Simulation summary

With DFT-r2SCAN, we obtain for La3Mg2Ag4 (C2/m) an interband imaginary permittivity ε″ at 3 eV of 6.3 and an interband imaginary permittivity ε″ at 5 eV of 4.9.

With DFT-r2SCAN, we obtain for NiCuZn4 (C2/m) an interband imaginary permittivity ε″ at 0.5 eV of 63, an interband imaginary permittivity ε″ at 0.75 eV of 51, an interband imaginary permittivity ε″ at 1 eV of 30, an interband imaginary permittivity ε″ at 1.25 eV of 15, an interband imaginary permittivity ε″ at 1.5 eV of 9.4 and an interband imaginary permittivity ε″ at 2 eV of 10.

With r2SCAN+rVV10, we obtain for BaRhSb₂ (Cmcm) an interband imaginary permittivity ε″ at 0.5 eV of 44, an interband imaginary permittivity ε″ at 0.75 eV of 33, an interband imaginary permittivity ε″ at 1 eV of 20, an interband imaginary permittivity ε″ at 1.25 eV of 16, an interband imaginary permittivity ε″ at 1.5 eV of 14 and an interband imaginary permittivity ε″ at 2 eV of 14.

Calculations on Ca₂Ni₃AlP₄ (P4̄m2) with DFT-r2SCAN yield an interband imaginary permittivity ε″ at 0.5 eV of 58, an interband imaginary permittivity ε″ at 0.75 eV of 29, an interband imaginary permittivity ε″ at 1 eV of 15, an interband imaginary permittivity ε″ at 1.25 eV of 9.4, an interband imaginary permittivity ε″ at 1.5 eV of 8.0 and an interband imaginary permittivity ε″ at 2 eV of 10.

With DFT-r2SCAN, we obtain for ErCdGa (P-62m) an interband imaginary permittivity ε″ at 3 eV of 18 and an interband imaginary permittivity ε″ at 5 eV of 6.6.

With DFT-r2SCAN, we obtain for Ir₂Si (Pnma) an interband imaginary permittivity ε″ at 0.5 eV of 55, an interband imaginary permittivity ε″ at 0.75 eV of 45, an interband imaginary permittivity ε″ at 1 eV of 26, an interband imaginary permittivity ε″ at 1.25 eV of 29, an interband imaginary permittivity ε″ at 1.5 eV of 30 and an interband imaginary permittivity ε″ at 2 eV of 25.

With DFT-r2SCAN, we obtain for LaYNi₂ (Amm2) an interband imaginary permittivity ε″ at 0.5 eV of 65, an interband imaginary permittivity ε″ at 0.75 eV of 38, an interband imaginary permittivity ε″ at 1 eV of 27, an interband imaginary permittivity ε″ at 1.25 eV of 26, an interband imaginary permittivity ε″ at 1.5 eV of 20 and an interband imaginary permittivity ε″ at 2 eV of 20.

With DFT-r2SCAN, we obtain for Mg₂Pt₃Si₅ (Cmc2₁) an interband imaginary permittivity ε″ at 3 eV of 15 and an interband imaginary permittivity ε″ at 5 eV of 8.9.

Calculations on IrCu₃Zn (P2₁/m) with DFT-r2SCAN yield an interband imaginary permittivity ε″ at 3 eV of 12 and an interband imaginary permittivity ε″ at 5 eV of 5.8.

With DFT-r2SCAN, we obtain for Y₂Ir₂Zn₃ (C2/m) an interband imaginary permittivity ε″ at 3 eV of 11 and an interband imaginary permittivity ε″ at 5 eV of 7.2.

With DFT-r2SCAN, we obtain for Y₃PtGa₃ (C2/m) an interband imaginary permittivity ε″ at 0.5 eV of 44, an interband imaginary permittivity ε″ at 0.75 eV of 44, an interband imaginary permittivity ε″ at 1 eV of 37, an interband imaginary permittivity ε″ at 1.25 eV of 25, an interband imaginary permittivity ε″ at 1.5 eV of 21 and an interband imaginary permittivity ε″ at 2 eV of 13.

With DFT-r2SCAN, we obtain for La₂ScAu₃Ga₄ (P4̄m2) an interband imaginary permittivity ε″ at 0.5 eV of 62, an interband imaginary permittivity ε″ at 0.75 eV of 36, an interband imaginary permittivity ε″ at 1 eV of 30, an interband imaginary permittivity ε″ at 1.25 eV of 31, an interband imaginary permittivity ε″ at 1.5 eV of 27 and an interband imaginary permittivity ε″ at 2 eV of 19.

Calculations on MgWRh₆ (P4/mmm) with DFT-r2SCAN yield an interband imaginary permittivity ε″ at 0.5 eV of 70, an interband imaginary permittivity ε″ at 0.75 eV of 59, an interband imaginary permittivity ε″ at 1 eV of 56, an interband imaginary permittivity ε″ at 1.25 eV of 55, an interband imaginary permittivity ε″ at 1.5 eV of 52 and an interband imaginary permittivity ε″ at 2 eV of 42.

With DFT-r2SCAN, we obtain for Ca₃Mg₂Cu₄ (C2/m) an interband imaginary permittivity ε″ at 0.5 eV of 104, an interband imaginary permittivity ε″ at 0.75 eV of 48, an interband imaginary permittivity ε″ at 1 eV of 24, an interband imaginary permittivity ε″ at 1.25 eV of 15, an interband imaginary permittivity ε″ at 1.5 eV of 11 and an interband imaginary permittivity ε″ at 2 eV of 6.9.

Calculations on PtTe₂ (Pnma) with r2SCAN+rVV10 yield an interband imaginary permittivity ε″ at 3 eV of 14 and an interband imaginary permittivity ε″ at 5 eV of 6.9.

With DFT-r2SCAN, we obtain for Mg₃Pd (P6₃cm) an interband imaginary permittivity ε″ at 0.5 eV of 95, an interband imaginary permittivity ε″ at 0.75 eV of 50, an interband imaginary permittivity ε″ at 1 eV of 26, an interband imaginary permittivity ε″ at 1.25 eV of 13, an interband imaginary permittivity ε″ at 1.5 eV of 7.9 and an interband imaginary permittivity ε″ at 2 eV of 11.

With DFT-r2SCAN, we obtain for TiMn₂GaC₂ (P6₃/mmc) an interband imaginary permittivity ε″ at 3 eV of 18 and an interband imaginary permittivity ε″ at 5 eV of 12.

With DFT-r2SCAN, we obtain for SrNiRhGe₂ (P4/nmm) an interband imaginary permittivity ε″ at 0.5 eV of 43, an interband imaginary permittivity ε″ at 0.75 eV of 48, an interband imaginary permittivity ε″ at 1 eV of 31, an interband imaginary permittivity ε″ at 1.25 eV of 37, an interband imaginary permittivity ε″ at 1.5 eV of 23 and an interband imaginary permittivity ε″ at 2 eV of 14.

With DFT-r2SCAN, we obtain for BaPt₂Sb₂ (P2₁/m) an interband imaginary permittivity ε″ at 0.5 eV of 49, an interband imaginary permittivity ε″ at 0.75 eV of 26, an interband imaginary permittivity ε″ at 1 eV of 28, an interband imaginary permittivity ε″ at 1.25 eV of 21, an interband imaginary permittivity ε″ at 1.5 eV of 16 and an interband imaginary permittivity ε″ at 2 eV of 11.

With DFT-r2SCAN, we obtain for Zr₂Nb₃W (R3̄m) an interband imaginary permittivity ε″ at 0.5 eV of 85, an interband imaginary permittivity ε″ at 0.75 eV of 51, an interband imaginary permittivity ε″ at 1 eV of 36, an interband imaginary permittivity ε″ at 1.25 eV of 33, an interband imaginary permittivity ε″ at 1.5 eV of 30 and an interband imaginary permittivity ε″ at 2 eV of 34.

With DFT-r2SCAN, we obtain for LiPtCd₂ (Fm3̄m) an interband imaginary permittivity ε″ at 3 eV of 5.5 and an interband imaginary permittivity ε″ at 5 eV of 3.4.

With DFT-r2SCAN, we obtain for Pd₆Ge₂P (P6̄2m) an interband imaginary permittivity ε″ at 0.5 eV of 28, an interband imaginary permittivity ε″ at 0.75 eV of 24, an interband imaginary permittivity ε″ at 1 eV of 22, an interband imaginary permittivity ε″ at 1.25 eV of 27, an interband imaginary permittivity ε″ at 1.5 eV of 28 and an interband imaginary permittivity ε″ at 2 eV of 29.

Calculations on HfTi₂InB (P4/mmm) with DFT-r2SCAN yield an interband imaginary permittivity ε″ at 3 eV of 16 and an interband imaginary permittivity ε″ at 5 eV of 11.

Calculations on W₃Mo₄Cr (P4/mmm) with DFT-r2SCAN yield an interband imaginary permittivity ε″ at 0.5 eV of 84, an interband imaginary permittivity ε″ at 0.75 eV of 41, an interband imaginary permittivity ε″ at 1 eV of 30, an interband imaginary permittivity ε″ at 1.25 eV of 26, an interband imaginary permittivity ε″ at 1.5 eV of 26 and an interband imaginary permittivity ε″ at 2 eV of 28.

Calculations on ScPd (Cmcm) with DFT-r2SCAN yield an interband imaginary permittivity ε″ at 0.5 eV of 25, an interband imaginary permittivity ε″ at 0.75 eV of 24, an interband imaginary permittivity ε″ at 1 eV of 30, an interband imaginary permittivity ε″ at 1.25 eV of 23, an interband imaginary permittivity ε″ at 1.5 eV of 22 and an interband imaginary permittivity ε″ at 2 eV of 15.

Calculations on Ra₂SrRuO₆ (Fm3̄m) with DFT-r2SCAN yield an interband imaginary permittivity ε″ at 3 eV of 6.0 and an interband imaginary permittivity ε″ at 5 eV of 0.04.

With DFT-r2SCAN, we obtain for AgAu₆Zn₄ (I4̄2m) an interband imaginary permittivity ε″ at 0.5 eV of 174, an interband imaginary permittivity ε″ at 0.75 eV of 138, an interband imaginary permittivity ε″ at 1 eV of 70, an interband imaginary permittivity ε″ at 1.25 eV of 39, an interband imaginary permittivity ε″ at 1.5 eV of 25 and an interband imaginary permittivity ε″ at 2 eV of 14.

Calculations on SrNiZn₂Ga (P4/mmm) with DFT-r2SCAN yield an interband imaginary permittivity ε″ at 0.5 eV of 7.5, an interband imaginary permittivity ε″ at 0.75 eV of 5.9, an interband imaginary permittivity ε″ at 1 eV of 9.1, an interband imaginary permittivity ε″ at 1.25 eV of 16, an interband imaginary permittivity ε″ at 1.5 eV of 17 and an interband imaginary permittivity ε″ at 2 eV of 21.

With DFT-r2SCAN, we obtain for Cu₅Au₄Zn₂ (P2/m) an interband imaginary permittivity ε″ at 0.5 eV of 128, an interband imaginary permittivity ε″ at 0.75 eV of 64, an interband imaginary permittivity ε″ at 1 eV of 34, an interband imaginary permittivity ε″ at 1.25 eV of 17, an interband imaginary permittivity ε″ at 1.5 eV of 11 and an interband imaginary permittivity ε″ at 2 eV of 7.5.

With DFT-r2SCAN, we obtain for Ga (C2/m) an interband imaginary permittivity ε″ at 0.5 eV of 70, an interband imaginary permittivity ε″ at 0.75 eV of 46, an interband imaginary permittivity ε″ at 1 eV of 40, an interband imaginary permittivity ε″ at 1.25 eV of 47, an interband imaginary permittivity ε″ at 1.5 eV of 39 and an interband imaginary permittivity ε″ at 2 eV of 36.

Calculations on BaZn2GaAl (I4mm) with DFT-r2SCAN yield an interband imaginary permittivity ε″ at 3 eV of 15 and an interband imaginary permittivity ε″ at 5 eV of 4.3.

With DFT-r2SCAN, we obtain for ScNbAl₄ (F4̄3m) an interband imaginary permittivity ε″ at 3 eV of 20 and an interband imaginary permittivity ε″ at 5 eV of 12.